| formula | space group | system | functional | result |
|---|---|---|---|---|
| CrTi2MoN4 | P3m1 | (11-20) surface, 5.6 Å film | PBEsol+DMFT | largest lasting moment of a d shell in the paramagnet 1.526 μB; largest instantaneous moment of a d shell 2.363 μB; mass enhancement of the quasiparticles 2.050 |
| MnFe2Si | Fm-3m | - | PBEsol+DMFT | largest lasting moment of a d shell in the paramagnet 2.663 μB; largest instantaneous moment of a d shell 3.010 μB |
| CuAu-type NiPt | - | point defect Ag_Ni, with 12.5% silver | PBEsol+DMFT | largest lasting moment of a d shell in the paramagnet 0.393 μB; largest instantaneous moment of a d shell 1.072 μB |
| CrMn2Ni5 | I4/mmm | - | PBEsol+DMFT | largest lasting moment of a d shell in the paramagnet 2.863 μB; largest instantaneous moment of a d shell 3.210 μB |
| (110) MnFeNiGa surface | No. 216 | 4.0 Å thick film | PBEsol+DMFT | largest lasting moment of a d shell in the paramagnet 3.834 μB; largest instantaneous moment of a d shell 3.932 μB |
| 2H-ScCuO₂ | No. 194 | point defect Mo_Sc, 1/8 substitution | PBEsol+DMFT | largest lasting moment of a d shell in the paramagnet 2.701 μB; largest instantaneous moment of a d shell 2.886 μB |
| (001) Cs₂MnSnTe₄ surface | No. 70 | 12.7 Å thick film | PBEsol+DMFT | largest lasting moment of a d shell in the paramagnet 4.763 μB; largest instantaneous moment of a d shell 4.789 μB |
| CuCoCr4S8 | F-43m | neutral S vacancy (next to 1 Co and 3 Cr), 28-atom cell | PBEsol+DMFT | largest lasting moment of a d shell in the paramagnet 3.103 μB; largest instantaneous moment of a d shell 3.357 μB |